Compound, Case, Theory, Remark, Lower limit of log10 of the uptake-rate ratio Mo(110)/SiOCH at 400 °C, Lower limit of log10 of the uptake-rate ratio Mo(110)/SiOCH at 550 °C, Upper limit of log10(R_Mo(110)/R_SiOCH) for uptake at 400 °C, Upper limit of log10(R_Mo(110)/R_SiOCH) for uptake at 550 °C
pristine Mo(110) against a methylated amorphous SiO₂ model of SiOCH bearing 2.8 Si-CH₃ and 1.4 OH groups per nm², "initial uptake of MoCl5 after the inhibitor 3-hexyne (100 Pa; a full layer wherever it stays), precursor pressure at the surface 10 Pa", transition-state theory on optB88-vdW//r2SCAN+rVV10 (no better than guessing on published processes), "r2SCAN+rVV10 missed its lab check on sticking probabilities; first steps on ideal surfaces, not a film's selectivity; one patch of a glass that a learned potential made; the limits are for a further step that takes 1 s or no time; the slab may have a lower form; this approach missed its lab check on selectivity; uptake on Mo(110) is rough", -1.7, -3.8, 2.8, 2.8